Computed values

1. GdHBr (space group R-3m): r2SCAN+rVV10 ρ 6.31 g/cm³, E_hull (compound itself excluded from the hull) -48 meV per atom, cohesive energy 4.12 eV atom⁻¹, total DOS at the Fermi energy 0.11 per eV per atom
2. Bi4O5S (space group Ccc2): r2SCAN V/N 18.0 Å^3/atom
3. Co10SnB3 (space group Fm-3m): PBEsol+DMFT at 600 K with a fixed double counting magnetic-ion contribution to the states at the poorer edge of the DMFT gap (0 if there is no gap or a wide band sets it) 0.00 %, site-averaged persistent magnetic moment μ_Co in DMFT 0.49 Bohr magnetons
4. SrCoO2F (space group P2_1/m): r2SCAN+U largest atomic magnetic moment 2.69 Bohr magnetons, saturation magnetisation μ_0M_s 0.00 T
5. Nb5Co3 (space group Im-3m): r2SCAN largest atomic magnetic moment 1.64 Bohr magnetons, saturation magnetisation μ_0M_s 0.43 T, magnitude of the spin polarization at the Fermi level 54 %, ferromagnetic stabilization energy relative to the lowest competing magnetic order 33 meV per magnetic atom
6. CuFeSc2O6 (space group Ibca): r2SCAN+U largest atomic magnetic moment 3.88 Bohr magnetons, saturation magnetisation μ_0M_s 0.00 T, ferromagnetic stabilization energy relative to the lowest competing magnetic order -9 meV per magnetic atom
7. La4Tc3O10(OH)4 (space group C2): r2SCAN+rVV10 bulk modulus 122 GPa
8. Sc2Ag3Sb3 (space group R3c): r2SCAN ΔHf -0.47 eV atom⁻¹
9. Tc2SBr2Cl4 (space group C2/m): r2SCAN+rVV10 largest atomic magnetic moment 1.28 Bohr magnetons, saturation magnetisation μ_0M_s 0.00 T, magnitude of the spin polarization at the Fermi level 0.00 %, ferromagnetic stabilization energy relative to the lowest competing magnetic order -124 meV per magnetic atom
10. MgZnBeO3 (space group Pna2_1): r2SCAN V/N 9.8 Å^3/atom
11. LaSn3Si3 (space group P4/nmm): r2SCAN ΔHf -0.07 eV atom⁻¹
12. Al3Sn2F17 (space group C2/m): r2SCAN computed Eg 4.71 eV
13. Rh2SiSe5 (space group Pbam): r2SCAN+rVV10 ρ 6.25 g/cm³, E_hull (compound itself excluded from the hull) -30 meV per atom, cohesive energy 4.32 eV atom⁻¹
14. Hg2OS (space group P-1): r2SCAN+rVV10 V/N 22.4 Å^3/atom
15. AuInMoS4 (space group P-4m2): r2SCAN+rVV10 ρ 6.34 g/cm³, E_hull (compound itself excluded from the hull) 168 meV per atom, cohesive energy 4.09 eV atom⁻¹, total DOS at the Fermi energy 0.38 per eV per atom
16. TiRu3O6 (space group R3): r2SCAN+U ΔHf -1.59 eV atom⁻¹
17. ScV4Pt5 (space group P4/m), (111) surface: PBEsol surface formation energy 2.58 J/m^2
18. Ba5GeN2 (space group Pmmn): r2SCAN+rVV10 net magnetic moment μ 0.00 μ_B/atom
19. FrAu (space group Pm-3m): r2SCAN ΔHf -0.30 eV atom⁻¹
20. Hf3Ta2Al2Si (210) (space group Cmcm): r2SCAN surface formation energy 2.48 J/m^2
21. ZrMn2Ru3 (space group P-3m1): r2SCAN bulk modulus 158 GPa
22. TiSiOF6 (space group Cc): r2SCAN+rVV10 ρ 2.92 g/cm³, E_hull (compound itself excluded from the hull) 40 meV per atom, cohesive energy 5.44 eV atom⁻¹
23. LuWN3 (space group Pnma): r2SCAN net magnetic moment μ 0.00 μ_B/atom
24. Cr(NH3)4O(OH)·2H2O (space group Cm): the RPA on the spins' coupling (on r2SCAN+U's orbitals) RPA energy difference ΔE = E(AFM) − E(FM) -128 meV per magnetic atom, single-anion-mediated magnetic coupling from the RPA -63.8 meV
25. Hf6FeTe2 (space group P-62m): r2SCAN ΔHf -0.40 eV atom⁻¹
26. Co3MoN4 (space group P-43m): PBEsol ΔHf -0.14 eV atom⁻¹
27. zincblende magnesium sulphide: r2SCAN+rVV10 ΔHf -1.64 eV atom⁻¹; vs measured: MgS (Fm-3m): formation enthalpy -346 kJ/mol (298.15 K)
28. LiInS (space group P4/nmm): r2SCAN+rVV10 net magnetic moment μ 0.00 μ_B/atom
29. CaMg2P2 (space group P-3m1): diffusion Monte Carlo on cohesion (with LDA's fixed nodes, against r2SCAN) DMC correction to the cohesive energy -0.16 eV atom⁻¹
30. La3Ru7 (space group P-6m2): r2SCAN ΔHf -0.07 eV atom⁻¹
31. Cr2Ge (space group I4/mmm): r2SCAN net magnetic moment μ 0.00 μ_B/atom
32. HgBeO2 (space group P4_12_12): r2SCAN+rVV10 ΔHf -1.60 eV atom⁻¹